HSE06-D3(BJ)//r2SCAN+rVV10 run on Si(100)-(2×1):Br with one Br on each dimer atom, etch step (*Si)2(*SiBr)SiBr + HBr(g) → (*Si)2SiBr2 + *SiHBr (HBr breaking the Si-Si dimer bond), 1.18 nm² surface cell (remark: r2SCAN+rVV10 missed its lab check on barriers) finished: E_a from the adsorbed state = 2.04 eV, transition-state energy vs. reactants at infinite separation = 1.81 eV, reverse barrier = 1.41 eV, E_a,overall (largest rise from any state to a later one) = 2.04 eV
r2SCAN+rVV10 run on amorphous SiO2 with 1.4 × 10¹⁴ free OH groups/cm², etch step (*O)3Si(OH) + HF(g) + HF(g) → (*O)3SiF + HF(g) + H2O(g) (HF replacing OH, with a second HF as the proton's relay), Si site with initial Si-O bond lengths of 1.62, 1.64, 1.64 and 1.66 Å, cleavage of the 1.62 Å bond, 1.45 nm² surface cell (remark: this method missed its lab check on barriers; one patch of a glass that a learned potential made; one site of one small amorphous model; other bonds change too; the surface is metastable, as it has a lower form) finished: E_a (from the adsorbed state) = 0.63 eV, relative TS energy (separated reactants = 0) = -0.41 eV, backward activation energy E_a,b (adsorbed products as reference) = 0.87 eV, overall activation barrier including desorption (largest uphill energy difference from any state to a later one) = 0.87 eV
r2SCAN+rVV10 run on otherwise Cl-covered Si(001)-2×1, reaction GeCl2(g) → GeCl2* (addition to dangling bonds; the Ge atom bridges the two sites) at the two atoms of one dimer (bare Ge and bare Ge), 2.36 nm² cell (remark: this method missed its lab check on barriers; no saddle was found; the barrier from the intact adsorbed state is unknown) finished: E_act, measured from the start of the reaction coordinate = 0.00 eV
RPBE//r2SCAN+rVV10 run on β-phase Si3N4 (0001) surface functionalized with NH2 at 6.0 groups/nm² and NH at 6.0 groups/nm², etch step (*N)2(*NH)Si(OH) + HF(g) → (*N)2(*NH)SiF + H2O(g) (HF replacing OH), 1.50 nm² surface cell (remark: r2SCAN+rVV10 missed its lab check on barriers) finished: E_a (from the adsorbed state) = 1.85 eV, relative TS energy (separated reactants = 0) = 1.41 eV, backward activation energy E_a,b (adsorbed products as reference) = 1.86 eV